[r2SCAN] TaNb2Ni2Al7 (Cm), (100)-plane biaxial strain: +2%, cell clamped out of plane: calculated band gap = 0.00 eV
[DSH] YMgAsO (P4/nmm): calculated band gap = 1.85 eV
[r2SCAN] Pb4GaTaO8 (Cmmm), at 2 GPa: calculated band gap = 2.11 eV
[HSE06] lithium aluminum disulfide (I-42d): calculated band gap = 4.60 eV
[PBEsol] rock-salt mercury selenide, at 6 GPa: calculated band gap = 0.00 eV [measured: HgSe (F-43m) at ambient pressure: band gap = 0.0 eV (zero-gap material)]
[r2SCAN] Ti2BN (Cmcm): calculated band gap = 0.00 eV
[HSE06] CsScMnCl6 (P312), at the lattice parameters of CsScMnBr6: calculated band gap = 4.72 eV
[optPBE-vdW] W2Cu (P6_3/mmc): calculated band gap = 0.00 eV
[optB88-vdW] Sn2Hg2SeTe3 (R-3m), at the lattice parameters of Pb2Hg2SeTe3: calculated band gap = 0.00 eV
[HSE06] Mg2Sc6O (Fm-3m), at 3 GPa: calculated band gap = 0.00 eV
[PBEsol+SOC] TiFeNiAl (F-43m): calculated band gap = 0.00 eV
[TM] Ca2Cu3As (R-3m): calculated band gap = 0.00 eV